{"compound": "BiAsSe2Te", "space_group": "No. 160", "system": "sheet, 1 layer", "method": "HSE06@PBE", "computed smallest direct gap [eV]": 1.797}